DFT results

| Compound | Space group | Theory | Result |
|---|---|---|---|
| Y8SbP3Te4 | R-3m | r2SCAN+rVV10 | color coordinate L* 60; color coordinate a* -1; CIE b* -3; metric chroma C*$_{ab}$ 3 |
| La$_{2}$Ag$_{2}$Ga | #12 | r2SCAN meta-GGA | imaginary part of the dielectric constant due to interband transitions at 0.5 eV 88; imaginary part of the dielectric constant due to interband transitions at 0.75 eV 48; imaginary part of the dielectric constant due to interband transitions at 1 eV 37; imaginary part of the dielectric constant due to interband transitions at 1.25 eV 29; imaginary part of the dielectric constant due to interband transitions at 1.5 eV 22; imaginary part of the dielectric constant due to interband transitions at 2 eV 15 |
| ordered HfTa$_{0.5}$Nb$_{2.5}$ | #139 | r2SCAN meta-GGA | average partial charge on hafnium by Bader partitioning 0.65 e; average partial charge on tantalum by Bader partitioning -0.24 e; average partial charge on niobium by Bader partitioning -0.21 e |
| Cs$_{3}$SbS$_{4}$·H$_{2}$O | #14 | HSE06 hybrid DFT | calculated electronic band gap 3.5 eV |
| KBiMgF$_{6}$ | #163 | r2SCAN shifted to the HSE06 gap | refractive index extrapolated to infinite wavelength 1.51; ion-clamped dielectric constant 2.27; n(589 nm) 1.52; static electronic birefringence 0.041; birefringence at 589 nm 0.041; Abbe number (ν$_{d}$) 44 |
| Chevrel phase NpMo$_{6}$Se$_{8}$ | - | r2SCAN meta-GGA | Np 6d orbital occupancy per atom 1.8; Np 5f orbital occupancy per atom 4.2; centroid of the occupied Np 5f PDOS (E$_{F}$ = 0) -0.97 eV; Mo 4d orbital occupancy per atom 5.2; centroid of the occupied Mo 4d PDOS (E$_{F}$ = 0) -2.45 eV; Se 4p orbital occupancy per atom 4.4 |
| ScWB$_{4}$ | #191 | r2SCAN meta-GGA | K$_{0}$ 263 GPa |
| Na2Sc2Bi2O | I4/mmm | r2SCAN meta-GGA | atomic volume 23 Å^3/atom |